Calculated properties

indium copper oxide (InCu3O2) (R-3m), (0001) surface, 6.5 Å thin film / PBEsol / IP 4.8 eV
zinc-blende InP(110), 12.6 Å thin film / HSE06@PBE / IP 5.6 eV [measured: ionisation energy 5.68 eV (single crystal, (110) face, photoelectric threshold)]
lanthanum telluride (LaTe3) (Cmcm) / PBE / density of states within about 0.2 eV of the Fermi energy 0.244 states/eV per atom
HfPtSe2Te2 (Pm), sheet, 2 layers / optB88-vdW (remark: doubtful) / workfunction 4.4 eV
Ru3NiPt2Al6 (Cmmm), (010) surface, 19.2 Å film / PBEsol / surface formation energy 2.0 J/m²
InGaAsBi(11-20) (R3m), 11.0 Å thin film / r2SCAN / average nearest-neighbour interatomic distance 2.565 Å / slab thickness between the outermost nuclei 9.541 Å / closest atom–atom distance 2.412 Å
tungsten molybdenum telluride (WMoTe4) (P21/m), antimony replacing tellurium (site 4 of 4), doped with 6.25% antimony / SCAN / density of states within about 0.4 eV of the Fermi energy 0.281 states/eV per atom
yttrium niobium oxide (YNbO4) (P21), neutral niobium vacancy, 24 atoms per supercell, pure elements as reference / revPBE (remark: doubtful: it includes the strain energy of another functional's geometry) / formation energy E_f 13.5 eV